Calculated properties

crystal & space group & functional & remark & In2O3–Al2O3 mixing energy (R-3c endmembers as reference) [meV atom⁻¹] \\
\hline
AlInO3 & R3c & HSEsol & doubtful: it includes the strain energy of another functional's geometry & 47.49 \\